crystal; method; longest carbon-hydrogen bond length in the adsorbate [Å]
MoCp2 adsorbed on Mo/Si-terminated tetragonal MoSi2(110); rev-vdW-DF2; 1.17